crystal, space group, system, method, result
Cu₂ZnGeTe₄, I-4, "Sn on the Te site, 1 of 16 replaced", PET-OMat-S (machine-learned potential), substitutional energy 1.21 eV
Ti₂CoNiSi₂, Pmc2₁, -, r²SCAN+rVV10, density of states N(E) averaged over approximately EF ± 0.4 eV 0.666 states/eV per atom